DFT (r2SCAN) predicts that He bound to the Si vacancy in VSi₂ (space group P6₂22) (He coordinated by 7 Si and 5 V) has a lowest of the three local vibrational mode energies of He (host atoms fixed) of 49 meV, a second-lowest of the three local vibrational mode energies of He (host atoms fixed) of 53 meV and a highest He vibrational frequency ħω in the rigid-lattice approximation of 65 meV.